Computed values

* individual In atom on an uncovered InAs(110) substrate: r²SCAN+rVV10 distance to the nearest As atom (at the easiest hop's saddle) 2.93 Å, height above the clean surface's outermost atom (at the easiest hop's saddle) 1.41 Å, Bader charge (at the easiest hop's saddle) 0.38 e, magnitude of its Hirshfeld spin moment (at the easiest hop's saddle) 0.38 μB